When CLu<sub>2</sub> (R-3m) (on the lattice of Y2C) is calculated with MS0, the electronic DOS in a window of about ±0.2 eV centered on the Fermi energy is 0.606 states/eV per atom and the mean Fermi velocity ⟨v<sub>F</sub>⟩ is 2.165 10⁵ m/s.
When HfTa3Mo4 (P4/mmm) is calculated with TPSS, the electronic DOS in a window of about ±0.2 eV centered on the Fermi energy is 0.955 states/eV per atom.
We ran DFT-PBEsol on AgMo (R-3m) and found that its electronic DOS in a window of about ±0.2 eV centered on the Fermi energy is 0.744 states/eV per atom and its mean Fermi velocity ⟨v<sub>F</sub>⟩ is 5.940 10⁵ m/s.
When Al<sub>5</sub>CuMn<sub>4</sub> (P4/mmm) is calculated with DFT (r2SCAN), the electronic DOS in a window of about ±0.2 eV centered on the Fermi energy is 0.450 states/eV per atom, the spin polarization near the Fermi level is -28.90 % and the maximum local spin moment is 2.908 Bohr magnetons.